Computed values

Compound & Symmetry & Method & Bulk modulus B0 [GPa] \\
\hline
TiHfCr4 & F-43m & hybrid DFT (HSE06) & 221 \\